First-principles data

Ta2MoGa2 [P4/mbm, no. 127] was studied in SG4, where its ΔEf equals -0.3 eV atom⁻¹. Within hybrid DFT (HSE06), the (001) surface of LiInSi2O6 [C2/c] (5.1 Å film) is found to have an E_vac − E_CBM of 4.1 eV. Within hybrid DFT (HSE06), neutral interstitial lithium (Li_i) in SnGe5 [P63mc, no. 186] (Ge-rich limit, 48-atom supercell) (remark: doubtful: it includes the strain energy of another functional's geometry) is found to have a defect formation enthalpy ΔHf of 0.0 eV. Within hybrid DFT (HSE06), a neutral gallium vacancy (V_Ga) (4-fold site) in Ba2CuGa3Al4 [P-4m2, no. 115] (vs. pure elements, 30 atoms/cell) (remark: doubtful: it includes the strain energy of another functional's geometry) is found to have a defect formation enthalpy ΔHf of 1.6 eV. A (110)-oriented surface of Sr2OTe [Cmcm, no. 63] (12.2 Å thick) was studied in SCAN, where its computed E_gap equals 2.1 eV. Within DFT (r2SCAN), Cr substituting for Cu in CuBC4N4 [P-43m] (1 in 4) is found to have a total spin moment per cell of 5 μB and a maximum local spin moment of 3.356 μB. A bromine dopant on a tellurium site (Br_Te) (site 2 of 5) in WMo3Se3Te5 [P1, no. 1] (1/10 substitution) was studied in r2SCAN+rVV10, where its total spin moment per cell equals 1 μB and its maximum local spin moment equals 0.328 μB. Within DFT-PBEsol, a neutral H vacancy in NaCaIrH6 [F-43m] (72-atom cell) is found to have a total spin moment per cell of 1 μB and a maximum local spin moment of 0.115 μB.